When gaseous Mo(CH2CHCH2)Cp(CO)2 (partial pressure 10 Pa in 100 Pa of N2) is calculated with unimolecular rate theory on r²SCAN-D4//PBE0-D3(BJ) (remark: the same calculation in ωB97M-V missed its lab check on main-group rates; a ground state's spin is unsure), the log10 of an upper bound on the total one-step unimolecular decomposition rate in s⁻¹ (100 °C) is -13.6, the log10 of an upper bound on the total one-step unimolecular decomposition rate in s⁻¹ (200 °C) is -6.8, the log10 of an upper bound on the total one-step unimolecular decomposition rate in s⁻¹ (300 °C) is -2.4, the log10 of an upper bound on the total one-step unimolecular decomposition rate in s⁻¹ (400 °C) is 0.7 and the temperature at which an upper bound on the total one-step unimolecular decomposition rate reaches 0.01 s⁻¹ is 310 °C.